With optB88-vdW//rev-vdW-DF2, we obtain for the elementary step MoO2Br2(ads) + SiI3(ads) → MoO2Br(ads) + SiBrI3(ads) on Si-terminated hexagonal MoSi2(10-11) (remark: the same calculation in rev-vdW-DF2 missed its lab check; the surface itself rearranges; an adsorbate has partly split; close to its periodic image, so may depend on the cell's size; further bonds break past the saddle) an activation energy relative to the separately adsorbed reactants of 1.08 eV.
Calculations on Ti substituting for Si at the coincidence interface of C54 TiSi2(001) with N-terminated wurtzite AlN(000-1) (substituting on the most compressed Si site, one antisite atom per 0.79 nm², matched at 4:9 surface cells, rotated by 0.1°, AlN strained by 2.5% and 1.9%, with a the shortest axis and c the longest) with r²SCAN (remark: not checked against measurements; an idealized interface, with no sites tried inside the AlN) yield an impurity segregation energy with respect to a substitutional lattice site in bulk TiSi2 (negative if bound) of 0.11 eV.
With PBE0-D3(BJ)//ωB97X-D3(BJ), we obtain for the gas-phase addition Mo((CH3)3CN)2(N(CH3)2)2 + BH3 → MoH(BH2NC(CH3)3)((CH3)3CN)(N(CH3)2)2 (remark: not checked against measurements; a species has a lower, rearranged form) a 298 K reaction enthalpy of -94.8 kJ/mol.
With RPBE at r²SCAN's lattice, we obtain for N on O's site next to interstitial H in α-SnO (P4/nmm) (charge 0, C1 but nearly Cs symmetry, local vibrational mode: the highest of 4, mainly a stretch of N-H) a harmonic frequency ω of 3281 cm^-1.
With r²SCAN+rVV10 on rev-vdW-DF2 geometries, we obtain for an ordered monolayer of the sulfonic acid C6H6O3S (R-SO3H → RSO3* + ½ H2, R = phenyl) on bare Al(111) (remark: this kind of calculation missed its lab check) a SAM packing density with the lowest energy per adsorbate (3.63 vs 4.15 vs 4.84) of 4.84 molecules/nm².
Calculations on aqueous-phase [Zn(C6H5N3)2(H2O)4]2+ (octahedral, singlet, ligand bound by 2 ring N, protonated at ring N ×2; ligand, in any protonation state: benzotriazole) with ωB97M-V/SMD//B3LYP-D4 with 12 explicit outer waters (remark: a structure keeps a stray imaginary mode) yield a total IAO charge of the explicit outer hydration shell of 0.39 e.
With HSE06, we obtain for Fe on Mo's site beside O on S's site in free-standing monolayer 2H-MoS2 (remark: not checked against measurements) a binding energy (isolated defects minus complex) for neutral pair from neutral constituents of 0.44 eV.
Calculations on the substitutional-interstitial Ru-N pair (Ru on the Cu site) in copper dialuminide (I4/mcm) (θ-type cell of 96 sites, r = 5.71 Å, zero common host neighbours, 4 Al around N) with PBEsol on rescaled r²SCAN geometries (remark: not checked against measurements; may not be converged with the k-mesh) yield an Eb (positive if bound) of 0.005 eV.
Calculations on Mo_i in amorphous Hf2Si2O5N2 (defect charge +1, EF at mid-gap, mean over cells (lowest-energy site in each)) with PBEsol on r²SCAN geometries (remark: not checked against measurements; a learned potential made the glass; this method may prefer other sites) yield a solution energy relative to bulk Mo of 2.95 eV and a solution energy relative to a free molybdenum atom of -4.17 eV.
With r²SCAN, we obtain for interstitial-type O defect near the boundary of non-crystalline SiO2 on non-crystalline InGaZnO4 (5.1 Å into the amorphous InGaZnO4 from interface 1, bonded to 1 O at charge +2, bonded to 1 Ga + 1 In + 1 Zn at charge 0, Fermi level at the VBM of amorphous InGaZnO4, against O2 molecules) (remark: one site in one model; the defect moves or rebonds away from this site; not checked against measurements) a formation energy of the defect with charge q = 0 of 1.11 eV.
With r²SCAN+rVV10, we obtain for a Cl atom (in Cl3Ti; bonded to Ti) of the adsorbed product of the step N-H* + TiCl4 → N-TiCl3* + HCl on (NH2 + H)/AlN(10-10) (one Al-NH2 bond per top Al, one N-H bond per top N) (adsorption density 1.08 nm⁻²) (remark: the product may have lower forms) a chlorine–titanium bond length of 2.26 Å and a z coordinate relative to the highest non-hydrogen atom of the slab without adsorbate of 3.1 Å.
With HSE06, we obtain for Li on Ga's site next to Sc on Ga's site in wurtzite GaN (P63mc) (charge 0, spin 1, about Cs symmetry, nucleus: Sc with 4 N at 2.02 to 2.11 Å, part of the defect, 4.61 Å from the atom with the most spin) an atomic spin population (Voronoi partitioning) of 0.006 electrons, a spin-up minus spin-down p occupation in the atom's PAW sphere of 0.002 electrons and an integrated d spin density inside the atomic PAW sphere of 0.006 electrons.
Calculations on Cd on Ge's site in diamond-cubic Ge (Fd-3m) (at the measured lattice, charge -1, spin 1/2, about Cs symmetry, nucleus: Cd with 4 Ge at 2.51 to 2.58 Å, part of the defect, 2.58 Å from the atom with the most spin) with DD-PBE0 on HSE06 geometries (remark: probably depends on the cell's size; sensitive to the k-mesh; rough, as it's sensitive to the k-mesh; the isotropic part lacks core polarization) yield an A_iso(¹¹¹Cd) of 49.5 MHz and a b(¹¹¹Cd) [A∥ = a + 2b] of -38.6 MHz.
With rev-vdW-DF2, we obtain for an ordered monolayer of the amine C6H7N (R-NH2 → RNH2*, R = phenyl) on bare (100)-oriented ZrN surface (remark: this kind of calculation missed its lab check) a SAM packing density with the lowest energy per adsorbate (3.18 vs 3.82 vs 4.77) of 3.18 molecules/nm².
With DD-PBE0 on HSE06 geometries, we obtain for the v_O-La_Hf complex in ordered Hf0.5Zr0.5O2 (Pc) (polar orthorhombic, layer-by-layer Hf/Zr ordering on (001), defect charge -2, total spin 1/2, O site (nearest neighbors: 2 Hf + 1 Zr, avg. 2.11 Å), defect point group ≈ C1) a summed spin population Σρ(Hf) of 0.14 electrons, a summed spin population Σρ(La) of 0.11 electrons, a summed spin population Σρ(O) of 0.36 electrons and a summed spin population Σρ(Zr) of 0.38 electrons.
Calculations on Ta60Ti15N25 (amorphous) (quenched from the melt) with PBEsol (remark: a learned potential made the glass) yield a typical nearest-neighbor distance rNN among Ti atoms of 2.87 Å, a typical d(Ti–nearest N) of 2.03 Å, a typical d(Ti–nearest Ta) of 2.73 Å, a typical nearest-neighbor distance rNN among N atoms of 2.91 Å, a typical d(N–nearest Ta) of 2.08 Å and a typical nearest-neighbor distance rNN among Ta atoms of 2.75 Å.
With r²SCAN, we obtain for Re_In in ordered In0.25Al0.75P (P-43m) (ordered alloy) a shortest Re–P bond length, q = +2 of 2.34 Å, a magnitude of the Re displacement from its lattice site for defect charge +2 of 0.01 Å, a shortest Re–P bond length, q = +1 of 2.33 Å, a magnitude of the Re displacement from its lattice site for defect charge +1 of 0.01 Å, a shortest Re–P bond length, q = 0 of 2.33 Å and a magnitude of the Re displacement from its lattice site for defect charge 0 of 0.01 Å.
With binary-encounter-Bethe (BEB) theory on G0W0 levels//ωB97X-D3(BJ), we obtain for gaseous MoF5(SH) (name: pentafluoro(sulfanyl)molybdenum) (remark: not checked against measurements) an electron-impact TICS at 100 eV of 13.5 Å², an electron-impact TICS at 200 eV of 12.0 Å², an electron-impact TICS at 500 eV of 7.74 Å² and an electron-impact TICS at 1000 eV of 4.88 Å².
Calculations on Nb on Ru's site at the top of the slip by [001] on (110) in RuAl (Pm-3m) with PBEsol on r²SCAN geometries (remark: not checked against measurements; the straight path's top, though a path that relaxes sideways is lower) yield a segregation energy at the site closest to the fault plane (negative = bound) of -0.293 eV and a segregation energy on the site near the fault that is lowest in r2SCAN but not in this method, negative if bound of -0.115 eV.
With LAK on r²SCAN geometries, we obtain for a Ga atom (bonded to 4 O; 3.54 Å from the defect) at an O vacancy holding one H (charge -1; as H on metal; the missing O was bonded to 1 In, 2 Ga and 1 Zn; nearest metals In at 1.6 Å, Ga at 2.0 Å, Ga at 2.1 Å, Zn at 2.7 Å and Ga at 3.5 Å) in In-Ga-Zn oxide (amorphous, 2:3:1 metal atomic ratio) (remark: such values missed their lab check; a learned potential made the glass; it may ionize in a larger cell; metals trap two of the electrons, and in HSE06 such forms are almost never as stable as charge +1; the sign means little, as η is near 1) a C_Q (e²qQ/h) of ⁷¹Ga of -9.2 MHz.
With PBEsol on HSE06 geometries, we obtain for the Li_Ga-Hf_Ga complex in beta-gallium(III) oxide (C2/m) (charge 0, spin 1/2, on the Ga site with 6 O at a mean 2.00 Å and the Ga site with 6 O at a mean 2.00 Å, about C1 symmetry, nucleus: Ga with 6 O at 1.93 to 2.06 Å, 2.06 Å from the atom with the most spin) (remark: the isotropic part lacks core polarization) a ⁶⁹Ga isotropic hyperfine coupling of -46.5 MHz and a ⁶⁹Ga anisotropic hyperfine parameter b (A∥ = a + 2b) of -0.54 MHz.
Calculations on the ligand transfer O* + COCl2 → O-COCl* + Cl*, which hands Cl to a top Zr atom (originally bonded to 6 O) on bare m-ZrO2(-111) surface (in-plane supercell area: 1.33 nm2) with HSE06-D3(BJ)//r²SCAN+rVV10 (remark: not checked against measurements; a lower path may exist) yield an Ea from the adsorbed state of 0.17 eV, an energy of the TS referenced to the separated reactants of -0.69 eV, an Ea,rev of 2.38 eV and an overall activation barrier (maximum energy increase from any state to a subsequent one) of 0.17 eV.
Calculations on the reaction Ga* + 3 F* + 2 HCOOH(g) → GaF(HCOO)2(g) + 2 HF(g) at the added Ga atom (originally bonded to 6 F) on GaF3(01-12) with an extra GaF3 formula unit (in-plane supercell area: 2.01 nm2) with HSE06-D3(BJ)//r²SCAN+rVV10 (remark: r2SCAN+rVV10 missed its lab check on which materials etch) yield an overall ΔE per removed atom of 1.95 eV.
Calculations on an O atom (of a hydroxyl; neighbours Zn at 1.98 Å (which has 5 O), Ga at 2.11 Å (5 O), Ga at 2.18 Å (5 O); H at 0.969 Å; 0.97 Å from the defect) at interstitial H (charge +1; as a hydroxyl; nearest metals Ga at 2.4 Å, Zn at 2.4 Å, Ga at 2.6 Å, Ga at 3.1 Å and Ga at 3.2 Å) in a-Ga-Zn-O (cation ratio Ga:Zn = 5:1) (broadened by 1 eV, energy scale aligned to the experimental peak of ZnO) with r²SCAN with half a core hole (remark: such values missed their lab check; a learned potential made the glass) yield an O K-edge absorption threshold (taken at a cross-section of 0.25 Mb) of 534.14 eV, an E_centroid (O K-edge XAS, 528–548 eV) of 540.41 eV, an energy of the 1st of 2 peaks in the oxygen K-edge X-ray absorption spectrum of 536.6 eV and an energy position of oxygen K-edge XANES peak 2 of 2 of 542.7 eV.